a-InGaZnO₄, O atom (bonded to 1 In, 1 Ga and 1 Zn at 1.82 to 2.10 Å) (the higher in coupling of 2 such), defect-free quenched configuration #5
functional: DFT (r2SCAN)
remark: such values missed their lab check; a learned potential made the glass
electric quadrupole coupling constant C_Q of the O-17 nucleus: 5.82 MHz
EFG asymmetry parameter η: 0.60